Simulation summary

## Hf3PtS6Se2 (No. 12)
HSE results
computed smallest direct gap: 1.435 eV

## Cr2O3 (chromium sesquioxide) (No. 71), two-up, one-down spin sequence
PBEsol+U results
largest spin moment on one atom: 2.461 μB
energy relative to the parallel start: -13.72 meV per Cr atom
measured: Cr2O3 (corundum, R-3c): ordered moment 2.8 μB (for Cr, neutron diffraction)

## BaScAgSe3 (No. 11), under biaxial strain of +1.6% in the (001) plane
GGA-PBEsol results
hole mass (harmonic mean over directions): 0.444 m_e
energy relative to the unstrained cell: 2.964 meV/atom
mean in-plane stress, positive in tension: 1.247 GPa

## Ni3Pt4Cu (No. 123)
HSE03 results
net magnetic moment: 0.58 μB/atom

## D1a TiCu4
SCAN results
density of states within about 0.2 eV of the Fermi level: 0.474 states/eV per atom

## Ba3NiN2O (No. 123)
LDA+U results
computed band gap: 0.31 eV

## Nb2PtAg3 (Pmm2)
vdW-DF-cx results
computed band gap: 0.00 eV

## UIn (No. 123)
PET-OMat-S (machine-learned potential) results
bulk modulus: 62 GPa